DFT-HSE06 gives a manganese-for-zirconium substitution in monoclinic ZrO$_{2}$ (charge +1, spin 2, about C1 symmetry, nucleus: O with 3 Zr at 2.05 to 2.19 Å, 4.1 Å from the atom with the most spin) a ¹⁷O principal hyperfine coupling constant (smallest in magnitude) of -0.05 MHz, a ¹⁷O A-tensor eigenvalue of intermediate magnitude of -0.12 MHz, a principal component of A(¹⁷O) with the largest absolute value of -4.62 MHz and a core contribution to the ¹⁷O Fermi contact term of 1.15 MHz.
HISS predicts that V_O near the orthorhombic HfO$_{2}$(100)/amorphous SiO$_{2}$ interface (1.8 Å into the orthorhombic HfO2 from interface 1, at a site bonded to 3 Hf) (remark: one site in one model; shallow levels aren't counted; the defect moves or rebonds away from this site) has an equilibrium defect charge state for E$_{F}$ at the orthorhombic HfO$_{2}$ VBM of 2 e and a most stable charge state for E$_{F}$ at the conduction band minimum of orthorhombic HfO$_{2}$ of -2 e.
binary-encounter-Bethe (BEB) theory on G0W0 levels//ωB97X-D3(BJ) predicts that gaseous C2H4 (name: ethylene) (remark: not checked against measurements) has a peak position of the electron-impact ionization cross section of 72 eV.
DFT-r2SCAN gives an O atom (bonded to 2 In and 1 Zn; to 2 In, 1 Ga and 1 Zn without the defect; 3.16 Å from the defect) at interstitial H (charge +1; as a hydroxyl; nearest metals Ga at 2.7 Å, Ga at 2.7 Å, In at 2.8 Å, In at 2.8 Å and In at 3.0 Å) in amorphous In-Ga-Zn oxide (In:Ga:Zn = 4:1:1) (remark: such values missed their lab check; a learned potential made the glass) a nuclear quadrupole coupling constant C_Q of ¹⁷O of 4.39 MHz and an electric field gradient asymmetry parameter of 0.47.